Simulation summary

When 4H-carborundum (P6₃mc) (P63mc (form 1) before relaxation) is calculated with GFN1-xTB (tight binding), the relative energy vs. the P3m1 polymorph is -488.8 meV atom⁻¹.